Computed values

When CdCl2 on In2Se3-tet is calculated with r²SCAN+rVV10, the areal binding energy is 9.89 meV/Å², the interface spacing is 3.40 Å and the interfacial dipole step ΔV is -0.0377 eV.